| crystal | space group | case | observed | method | formation energy per atom [eV atom⁻¹] |
|---|---|---|---|---|---|
| Li3ScNi2 | P6/mmm | - | - | r2SCAN | 0.03 |
| Hf2 O6 V1 | P4₂/mnm, No. 136 | - | - | r²SCAN+U | -3.35 |
| Bi2 Mn3 Si1 | P1̄, No. 2 | - | - | r²SCAN+rVV10 | -0.12 |
| Mn1 Sc1 Ti2 | Cmcm, No. 63 | - | - | r2SCAN | 0.00 |
| YBi2SbTe6 | C2/m | - | - | r²SCAN+rVV10 | -0.56 |
| YIn3N4 | Pnma | - | - | r2SCAN | -0.47 |
| Ag1 Bi2 Ni1 Zn1 | P1, No. 1 | - | - | r²SCAN+rVV10 | -0.02 |
| PO | P-1 | - | - | r²SCAN+rVV10 | -1.47 |
| Cu3 Ga5 N4 V12 | R3, No. 146 | - | - | r2SCAN | -0.73 |
| Ga1 O6 Ru1 Sr2 | I4/m, No. 87 | - | - | r2SCAN | -2.29 |
| paramontroseite vanadium(IV) oxide | Pnma, No. 62 | - | V2O4 (P21/c): formation enthalpy -342 kcal/mol (298 K) | r2SCAN | -2.57 |
| Nb1 S8 V3 | Cm, No. 8 | - | - | r2SCAN | -1.07 |
| Mg1 N3 Re1 | Fmmm, No. 69 | - | - | r2SCAN | -0.15 |
| L12 Ni3Pd | Pm-3m | - | - | PBEsol | 0.04 |
| Ca3Zr4As3 | Im-3m | - | - | r2SCAN | -0.72 |
| Nb2Mo2Mn8InAlSn2 | P4/mmm | - | - | r2SCAN | -0.07 |
| Au1 Cu1 O4 Se1 | P1̄, No. 2 | - | - | r²SCAN+rVV10 | -0.57 |
| Fe1 Mn2 Mo1 Zr2 | Cmcm, No. 63 | - | - | r2SCAN | -0.11 |
| Cd4 O9 Sb2 | P3̄c1, No. 165 | - | - | r2SCAN | -1.44 |
| tritin tetraoxide | P2₁/c, No. 14 | - | - | r²SCAN+U+rVV10 | -1.68 |
| Ca1 Ga1 Sb2 | C2/m, No. 12 | - | - | r2SCAN | -0.55 |
| Ge1 Lu1 Mo1 | P6̄2m, No. 189 | - | - | r2SCAN | -0.40 |
| trisilicon tetranitride | Pmn2₁, No. 31 | spin polarization neglected | Si3N4 (β, P63): formation enthalpy -827.8 kJ/mol | r2SCAN | -1.15 |
| Co1 O7 Ta2 | P1̄, No. 2 | - | - | r²SCAN+U+rVV10 | -2.44 |